DFT results

| Compound | Space group | System | Functional | Remark | Result |
|---|---|---|---|---|---|
| B + Hf system (two neutral atoms in free space) | - | lowest state found, impact parameter b = 0, vs. E_cm | scalar-relativistic MP2 | not checked against measurements; lacks spin-orbit coupling, which matters here; less sure, as one determinant describes the pair poorly | closest-approach distance at 1 eV 1.517 angstrom; closest-approach distance at 10 eV 1.262 angstrom |
| Al(C2H5)3 adsorbed on Al-terminated γ-TiAl(110) | - | - | rev-vdW-DF2 | some starts fell apart, so it may be short-lived | ZPE change on adsorption 0.01 eV; Bader charge on the adsorbate (net) -0.81 e; ΔΦ_ads at an area of 1.37 nm² per adsorbate -0.32 eV; largest harmonic frequency of the adsorbed species 3006 cm-1 |
| bare copper(111) | - | reaction HexSH → C6H13S* + H* (by S-H scission; HexSH = hexanethiol), 0.88 nm² supercell, gas pressure 10 Pa | transition-state theory on r2SCAN+rVV10 | this method missed its lab check on sticking probabilities; assumes that the H is carried off; crowded by its periodic images | log10(net TOF / s⁻¹) at 150 °C, without competing reactions 4.4; log10(net TOF / s⁻¹) at 250 °C, without competing reactions 4.3; log10(net TOF / s⁻¹) at 350 °C, without competing reactions 4.3; log10(net TOF / s⁻¹) at 450 °C, without competing reactions 4.3 |
| bare cobalt(0001) | - | reaction MoO2Br2 → MoOBr2* + O*, 0.84 nm² surface unit cell | r2SCAN+rVV10 | not checked against measurements | ΔE_r for forming the adsorbed products from the non-interacting reactants, with the surface annealed -2.50 eV |
| gaseous BHEt | - | name: ethylhydridoboron | ωB97M-V//ωB97X-D3(BJ) | - | adiabatic ionization energy (AIE) 6.72 eV |
| hydroxylated α-cristobalite SiO2(101) with 4.9 single silanols per nm² | - | reaction O-WF5* + Si2H6 → O-WHF4* + SiH2(SiH3)F (ligand swap with a co-reactant; following O-H* + WF6 → O-WF5* + HF; the grafted W is bonded to one O of the surface), surface cell area 1.63 nm² | HSE06-D3(BJ)//r2SCAN+rVV10 | not checked against measurements | ΔE_ads before reaction (negative if bound) -0.44 eV; ΔE_rxn from the separated reactants to the separated products 0.47 eV; E(separated products, best site found) − E(separated reactants) 0.49 eV; reaction energy to the adsorbed product state, referenced to the separated reactants, before desorption -0.06 eV; energy required to desorb the gaseous product 0.53 eV |
| bare, unpassivated (0001) surface of the α polymorph of Al2O3 | - | surface Al atom (bonded to 6 O; 0.7 Å below the adsorbate-free surface's top heavy atom) beside the adsorbed product of the step Hf(NEtMe)4 → Hf(NEtMe)3* + NEtMe*, surface coverage 0.73 nm⁻² | PBEsol ΔSCF on r2SCAN+rVV10 geometries | its lab check passed, but had no case like this; its calibration, in a metal, may not carry over; the product may have lower forms | Al 2p3/2 XPS binding energy referred to the vacuum level of the surface before adsorption and calibrated to a single measured peak 78.37 eV |
| Y-doped polar orthorhombic HfO2 (Pca2₁) with Y on 6.25% of cation sites and charge-compensating vacancies on 1.56% of O sites | - | no applied stress, Hf30Y2O63 quasirandom supercell (one configuration), homogeneous reversal via polar-spacer layer interchange | r2SCAN meta-GGA | not checked against measurements; another path to the same state is lower | polarization switching barrier 69.2 meV per formula unit |
| Si-terminated bare CoSi2(111) surface (outermost trilayer Si-Co-Si) | - | C atom (bonded to H, N and C) of intact adsorbed pyrrole, surface coverage 0.91 nm⁻² | RPBE ΔSCF on r2SCAN+rVV10 geometries | its lab check passed, but had no case like this | C 1s core-electron binding energy (CEBE) from E_F on a scale anchored to one measured line 285.02 eV |
| niobium-doped 2H-MoSe2 (P63/mmc) at a doping level of 3.2×10²⁰ atoms/cm³ (2% Mo-site substitution) | - | bulk layered host at its undoped r2SCAN+rVV10 lattice constants, regularly spaced neutral dopants, without spin-orbit effects | r2SCAN on r2SCAN+rVV10 geometries | not checked against measurements | number of valence-band holes per acceptor 1 |
| V_O–2H complex near the interface of a-SiO2 on a-InGaZnO4 | - | a-InGaZnO4 side of interface 2, d = 0.7 Å | r2SCAN meta-GGA | one site in one model; one charge is only metastable; the same calculation in HSE06 missed its lab check | (+2/0) charge transition level above the VBM of amorphous InGaZnO4 2.19 eV |
| S-doped SnO2 (P42/mnm, 2.08% of O sites substituted, 1.1×10²¹ cm⁻³) | - | periodic array of neutral dopants, at the undoped r2SCAN lattice, site symmetry m, no spin-orbit coupling | HSE06 on r2SCAN geometries | not checked against measurements; another form is close in energy, and other methods may prefer it | change in VBM energy due to doping, with the host atom cores as reference -0.087 eV; Bloch spectral weight of the VB edge 83 %; proportion of the VBM wavefunction residing on S 2.4 %; CBM energy of the doped crystal relative to the pristine CBM, after alignment at the host cores 0.109 eV; spectral weight retained by the conduction band edge 98 %; fraction of the conduction band edge state on sulfur 1.5 % |
| gas-phase reaction Si(nPr)Cl3 + H2O → Si(nPr)Cl2(OH) + HCl | - | - | r2SCAN-D4//PBE0-D3(BJ) | not checked against measurements; the barrier from the reactants' complex may be much higher | enthalpy of activation at 298 K (one step, relative to separated reactants) 66.4 kJ/mol |
| Ru7Lu4Ge6 | Im-3m | relaxed using the r2SCAN functional | HSE06 hybrid DFT | - | ρλ at constant λ 24.4 ×10⁻¹⁶ Ω m² |
| F on O's site in amorphous InGaZnO4 | - | charge -1, as a fluoride ion, with two electrons trapped near it, with F bonded to Ga at 1.82 Å | r2SCAN meta-GGA | a learned potential made the glass | highest harmonic wavenumber of the defect with the host atoms frozen 477 cm-1; QTAIM charge of that F atom -0.79 e |
| native oxide of tungsten, modeled as amorphous WO3 with 4.1 OH per nm² | - | reaction O-H* + HfCp(OMe)3 → O-Hf(C5H5)(OMe)2* + MeOH (HfCp(OMe)3 = (cyclopentadienyl)trimethoxohafnium), 1.46 nm² supercell, gas pressure 10 Pa | transition-state theory on ωB97M-V//r2SCAN+rVV10 | r2SCAN+rVV10 missed its lab check on sticking probabilities; a structure isn't fully relaxed; an upper limit; no saddle was found; one patch of a glass that a learned potential made; the adsorbed molecule has a nearly broken bond | log10(net TOF / s⁻¹) at 150 °C, without competing reactions 4.1; log10(net TOF / s⁻¹) at 250 °C, without competing reactions 4.1; log10(net TOF / s⁻¹) at 350 °C, without competing reactions 4.1; log10(net TOF / s⁻¹) at 450 °C, without competing reactions 4.0 |
| aqueous C3H4O3²⁻ | - | singlet; ligand, in any protonation state: L-lactate | B3LYP-D4/C-PCM with 12 explicit outer waters | - | avg. no. of H-bonds donated to outer H₂O 0.0; mean number of HOH···solute hydrogen bonds from the outer waters 7 |
| (010) surface of fluorinated β-Ga2O3, 11.6 F atoms/nm² | - | reaction Ga* + 3 F* + 3 H2O(g) → Ga vacancy + Ga(OH)3(g) + 3 HF(g) at a top Ga atom (originally bonded to 3 F and 2 O), surface unit cell of 1.37 nm² | rev-vdW-DF2//r2SCAN+rVV10 | r2SCAN+rVV10 missed its lab check on which materials etch; the surface is metastable, as it has a lower form | overall ΔE per removed atom 4.60 eV |
| an isolated pair of neutral Si and Br atoms | - | lowest electronic state found, head-on collision, by centre-of-mass energy | scalar-relativistic CCSD(T) | not checked against measurements | closest-approach distance at 1 eV 1.692 angstrom; closest-approach distance at 3 eV 1.627 angstrom; closest-approach distance at 10 eV 1.480 angstrom; closest-approach distance at 30 eV 1.273 angstrom; closest-approach distance at 100 eV 0.982 angstrom; closest-approach distance at 300 eV 0.723 angstrom |
| unpassivated, adsorbate-free Ge(001) surface, 2×1 | - | reaction GeCl2(g) → GeCl2* (addition to dangling bonds; the Ge atom bridges the two sites) at the two atoms of one dimer (bare Ge and bare Ge), surface cell area 2.56 nm² | RPBE//r2SCAN+rVV10 | not checked against measurements; one of the step's bonds has already formed | ΔE_ads before reaction (negative if bound) -0.02 eV |
| H-capped silicon (100)-(2×1) surface, one H on each atom of the dimers | - | reaction Si-H* + Ru(chd)(CO)3 → Si-Ru(CO)3(chd·H)* (Ru(chd)(CO)3 = tricarbonyl(1,3-cyclohexadiene)ruthenium), 1.18 nm² surface unit cell | HSE06-D3(BJ)//r2SCAN+rVV10 | r2SCAN+rVV10 missed its lab check on barriers; the saddle may be that of another motion | activation barrier relative to the adsorbed state 1.20 eV; apparent barrier (transition state vs. separated reactants) 0.60 eV |
| α-quartz GeO2 | P3121 | N on O's site, charge +1, spin 1, about C1 symmetry, nucleus: O with 2 Ge at 1.74 to 1.75 Å, 3.16 Å from the atom with the most spin | HSE06 hybrid DFT | a lower, rearranged state exists | p-orbital spin population in the atom's PAW sphere 0.008 electrons |
| reaction Ta(CH3)3Cl2(g) + 2 SiH3N(CH3)2(g) → TaSi2(s) + 2 CH3NCH2(g) + 3/2 H2(g) + 3 CH4(g) + 2 HCl(g) | - | - | ωB97M-V with measured sublimation enthalpies and rev-vdW-DF2's formation energy of the solid | this method missed its lab check | ΔH_r at 298 K 0.02 eV |
| adlayer of Cp on Ni/Si-terminated NiSi(010) (axes b < a < c) | - | 1.16 nm² surface supercell | rev-vdW-DF2 | a forced packing, past saturation | φ (coverage 4.3 nm⁻²) 3.81 eV; layer-averaged Bader charge of the adsorbates at a surface density of 4.3 nm⁻² -0.96 e |